| Formula | Symmetry | System | Functional | Calculated bandgap [eV] |
|---|---|---|---|---|
| tetragonal Ti3Fe2Pd intermetallic | P4/mmm, #123 | - | HSEsol | 0.00 |
| monoclinic LuScAu2O6 (lutetium scandium gold oxide) | P2/m, #10 | - | HISS+SOC | 2.40 |
| trigonal Na3H2F | P-3m1, #164 | - | WC | 3.48 |
| monoclinic KSeO2F | P2_1/m, #11 | uniaxial [100] strain of +0.8% | MN15 | 7.19 |
| beta-Al2TiO5 | - | uniaxial [001] strain of +2% | DFT (r2SCAN) | 3.53 |
| AgZn4 | C2/m | - | rVV10 | 0.00 |
| Al5P4As | I-4 | at 0.5 GPa | hybrid DFT (HSE06) | 2.23 |
| trigonal TaWSe3Te | P3m1, #156 | (0001) plane strained biaxially by +1.5% | rVV10 | 0.00 |